First-principles data

Compound	System	Functional	Remark	Dissociation constant (pKa, 25 °C)	Standard reaction Gibbs energy at 25 °C [kJ/mol]
the aqueous equilibrium [Ba(C4H4O6)(H2O)6] ⇌ [Ba(C4H4O6)(OH)(H2O)5]⁻ + H⁺	ligand, in any protonation state: L-tartrate	ωB97M-V/SMD//B3LYP-D4 with no outer waters and a literature proton hydration energy	this method missed its lab check; the method's mean absolute error on like measurements is 4.1 log units	16.3	93.3